Simulation summary

Se defect in 2e14 cm⁻³ doped Si of thickness 1.9 µm by VASP (PBE, one k-point) -> E_t − E_v of the first level 0.368 eV, depth of the last level below the conduction band edge 0.452 eV, dark current density (log10) -16.6 A/cm²